Computed values

1. Ba4TeS3 (Cmmm): r2SCAN+rVV10 energy above hull (E_hull) 41 meV/atom, cohesive energy of the solid 4.90 eV/atom, crystal density 4.56 g/cm3, formation energy with SOC -2.322 eV/atom
2. La2CuSi3 (Fmmm): r2SCAN meta-GGA rigidity modulus 68.9 GPa, E-modulus 166 GPa, Poisson's ratio (μ) 0.21, crystal density 5.49 g/cm3, K 92.7 GPa, universal anisotropic index 0.14